{"compound": "Zn2MoO4(TeO3)", "space_group": "No. 4", "system": "at the r2SCAN geometry", "method": "evGW0", "calculated Eg^dir [eV]": 6.15}
{"compound": "chromium(III) oxide chloride (CrOCl)", "space_group": "No. 59", "method": "HSE06 hybrid DFT", "net magnetization [μB/atom]": 1.00}